## triclinic Cl8OSb2 (P1)
r2SCAN+D4 results
mean atomic volume: 27.2 Å^3/atom

## orthorhombic F4ORb2Re (Cmcm)
DFT (r2SCAN) results
highest magnetic moment on any atom: 1.08 Bohr magnetons
saturation magnetic polarisation Js: 0.00 T
energy gain of the FM state over the most stable alternative spin configuration: -340 meV per magnetic atom

## tetragonal CeGa2Rh2 (P4/nmm)
DFT (PBE) results
magnetic moment per atom: 0.16 μB/atom

## tetragonal Br4Ca2Eu3F6 (I4mm)
r2SCAN+rVV10 results
modulus of elasticity in shear: 27 GPa
Young's modulus E: 67 GPa